LiHfZr2 in Pmm2, no. 25; CHGNet 0.3.0 (machine-learned potential); V/N 21.7 Å³/atom
SnSe2 in Fd-3m, no. 227; DFT (PBEsol); ρ 5.792 g cm⁻³; average nearest-neighbour interatomic distance 2.715 angstrom; lattice parameter a 10.83 angstrom; average distance from the Se site to its 3 nearest neighbors 2.715 angstrom; vs measured: SnSe2 (trigonal, P-3m1): density = 6.01 g/cm³
SnCl4 in P2/c; PBE+D3(BJ); V/N 27.2 Å³/atom
3R-MoSSe in R3m, no. 160, +1% equibiaxial strain in (0001); DFT (PBE); mh* (harmonic average over directions) 0.722 m_e